DFT results

[r2SCAN] amorphous In-Ga-Zn oxide (In:Ga:Zn = 4:1:1), In atom (with a share of the trapped electrons; neighbours O at 2.13, 2.18, 2.19, 2.28 and 2.36 Å; nearest metal In at 2.92 Å; 2.16 Å from the defect) at an O vacancy (charge 0; the missing O was bonded to 4 In; nearest metals In at 1.9 Å, In at 2.2 Å, In at 2.3 Å, In at 2.7 Å and In at 3.9 Å) (remark: a learned potential made the glass): defect-induced increase in the s-electron population of the atom's sphere = 0.06